Calculated properties

Al4TeSeS2 in P3m1; PBE+D3(BJ); lowest q = 0 optical phonon frequency ν_opt (minus sign if imaginary) 24.17 cm^-1
LiScCoH5 in P4/nmm; GGA-PBE; Voigt–Reuss–Hill shear modulus 37.21 GPa; Young's modulus (Voigt–Reuss–Hill average) 89.30 GPa; elastic modulus C11 109.1 GPa; elastic modulus C12 40.66 GPa; elastic modulus C13 17.98 GPa
hexagonal La1 Y1 in P6̄m2, No. 187, at 2 GPa; GGA-PBE; volume 33.9 Å³/atom
rhombohedral Hf1 S10 Zr4 in R3̄m, No. 166; MACE-MPA-0 (machine-learned potential); formation energy -1.34 eV atom⁻¹
trigonal Mn2 Pd1 in P3̄m1, No. 164; PET-OMat-S (machine-learned potential) (remark: not the ground state); lowest q = 0 optical phonon frequency ν_opt (minus sign if imaginary) 90.59 cm^-1
rhombohedral Hf1 Mn1 O3 in R3c, No. 161, +1.5% biaxial strain in the (0001) plane, other dimensions held; PBEsol+U; largest local spin magnetic moment μ_spin 4.604 μ_B
Eu2Sr3Sn2P6 in Pbam; PBE+U; a 12.25 Å; unit-cell edge length b 13.81 Å; unit-cell edge length c 4.157 Å
WMoRu6 in P-6m2; GGA-PBE; volume 14.3 Å³/atom
rutile tungsten(IV) oxide; SCAN; density of states N(E) averaged over approximately E_F ± 0.2 eV 0.225 states/eV per atom
orthorhombic As1 I1 Pb1 Zn1 in Pmm2, No. 25; MACE-MPA-0 (machine-learned potential); lowest q = 0 optical phonon frequency ν_opt (minus sign if imaginary) 34.41 cm^-1
TaVSe5 in Pm, +2% biaxial strain in the (001) plane; LDA (remark: doubtful: the gap is so narrow that the bands may be inverted); CBM effective mass 1.73 m0
B20 cobalt monogermanide in P2₁3, No. 198; PET-MAD-S 1.6 (machine-learned potential) (remark: without LO-TO splitting); top zone-centre optical mode 294 cm^-1